Simulation summary

At the PBE level, LaIr [#221] shows a volume of 23.3 Å³ per atom. At the VASP (PBEsol with hybrid band edges) level, MoS2 (dopant: Nb, doping density: 10^20.7/cm³, growth: 1100 °C at anion share 0.6) shows a log10 of the holes per cm³ of 20.70, an acceptor level of 0.177 eV, a log10 of the solubility per cm³ of 20.47 and a supersaturation of 0.244 eV. According to a learned potential, on a structure that the potential relaxed and DFT didn't, PbVO3Cl [#12] has a volume by a learned potential, on a structure that it relaxed and DFT didn't of 16.12 Å³ per atom, a formation energy by a learned potential, on a structure that it relaxed and DFT didn't of -1.894 eV per atom and an energy above rivals by a learned potential, on a structure that it relaxed and DFT didn't of 49 meV per atom. According to r2SCAN+D4, PaCBr [#129] has a calculated band gap of 1.06 eV.